Simulation summary

[r2SCAN] ordered Ge0.5Sn0.5S0.5Te0.5 (space group C2/m): E_f = -0.2 eV per atom